{"compound": "CsCa(N₃)₃·H₂O", "space_group": "P1̄, No. 2", "system": "mobile holes (h⁺)", "method": "r²SCAN + SOC", "remark": "The holes are so heavy that they may hop rather than move in bands, which the calculation assumes", "maximum power factor per unit relaxation time (PF/τ) at 600 K [×10¹⁰ W/(m K² s)]": 7.1, "maximum power factor per unit relaxation time (PF/τ) at 900 K [×10¹⁰ W/(m K² s)]": 8.2}
{"compound": "zirconium titanium nitride (ZrTi₂N₄)", "space_group": "Cmcm, No. 63", "system": "mobile holes (h⁺)", "method": "r²SCAN + SOC", "remark": "The undoped crystal's own electrons and holes change the coefficient by 10 μV/K or more up to 10²¹ per cm³ at 300 K, up to 10²¹ at 600 K and up to 10²¹ at 900 K, and the second set's often at heavier doping and lower temperature too. Those values hang on the overlap, and on giving electrons and holes the same relaxation time. r2SCAN can close a real gap. HSE06 gives these bands no gap", "maximum power factor per unit relaxation time (PF/τ) at 300 K [×10¹⁰ W/(m K² s)]": 0.72}